Calculated properties

| Formula | Symmetry | System | Theory | Remark | Result |
|---|---|---|---|---|---|
| cubic perovskite barium zirconate | - | Li atom occupying a Zr lattice site (Li_{Zr}), 1 of 8 replaced | r2SCAN+rVV10 | doubtful: the moment doesn't fit the electron count, so bands are partly filled on this k-mesh | net spin magnetisation per cell 2.708 Bohr magnetons; highest spin magnetic moment among all atomic sites 0.373 Bohr magnetons |
| TiCaGeO5 | C2/c | Cl atom occupying an O lattice site (Cl_{O}) (next to 1 Ge), 1 of 20 replaced | DFT-PBEsol | - | net spin magnetisation per cell 0.944 Bohr magnetons; highest spin magnetic moment among all atomic sites 0.207 Bohr magnetons |
| actinium cobalt tin oxide Ac2CoSnO6 | C2/m | neutral Co on the Ac site (Co_{Ac}), supercell size: 30 atoms | DFT-PBEsol | not the ground state | net spin magnetisation per cell 13 Bohr magnetons; highest spin magnetic moment among all atomic sites 2.639 Bohr magnetons |
| intermetallic CoCu2Al2 | R3m | Si atom occupying an Al lattice site (Si_{Al}) (next to 9 Al and 3 Co), 1 of 14 replaced | N12 | doubtful | net spin magnetisation per cell 4.741 Bohr magnetons |
| K2FeGeTe4 | I-42m | neutral K vacancy, 32-atom cell | DFT-PBEsol | doubtful: the moment doesn't fit the electron count, so bands are partly filled on this k-mesh | net spin magnetisation per cell 16.03 Bohr magnetons; highest spin magnetic moment among all atomic sites 3.233 Bohr magnetons |
| YNaP2S6 | P-1 | neutral P on the S site (P_{S}) (site 5 of 6), supercell size: 40 atoms | DFT-PBEsol | - | net spin magnetisation per cell 1 Bohr magnetons; highest spin magnetic moment among all atomic sites 0.299 Bohr magnetons |
| potassium iron chromium oxide KFeCr2O8 | C2/m | neutral vacancy on the Cr sublattice (V_{Cr}), supercell size: 36 atoms | DFT (r2SCAN) | not the ground state; doubtful | net spin magnetisation per cell 15 Bohr magnetons |
| Al4P3As | Pmm2 | Pb atom occupying an Al lattice site (Pb_{Al}) (next to 4 P), 1 of 16 replaced | DFT (r2SCAN) | - | net spin magnetisation per cell 0.988 Bohr magnetons; highest spin magnetic moment among all atomic sites 0.116 Bohr magnetons |